DFT results

compound	space group	functional	remark	highest optical phonon frequency at Γ [1/cm]
Zn6S3Se2Te	P3m1	HSEsol+SOC	without LO-TO splitting	339